First-principles data

LDA run on In₅P₄As [R3m] finished: energy of formation = -0.21 eV per atom
r2SCAN+rVV10 run on HfZrTiN3 [Imm2], (010) surface, 6.7 Å film finished: density of states within about 0.2 eV of the Fermi level = 0.325 states/eV per atom
PW91 run on HfTiN₂(010) slab [Pmmn], 8.8 Å film (remark: doubtful: it includes the strain energy of another functional's geometry) finished: surface energy = 1.35 J/m²
r²SCAN run on InAu₂Bi [P-6m2], cadmium substitutional on indium, 1 in 8 (remark: doubtful) finished: substitution energy = 0.00 eV